1. quartz (SiO₂) [#154], substitutional sulfur on the oxygen site paired with substitutional zirconium on the silicon site, charge +3, spin 1/2, about C1 symmetry, nucleus: S with 1 O at 1.58 Å and 1 Si at 2.34 Å, part of the defect and with the most spin: DD-PBE0 on HSE06 geometries (remark: the sign means little, as η is near 1) quadrupole coupling eQVzz/h of ³³S 38.6 MHz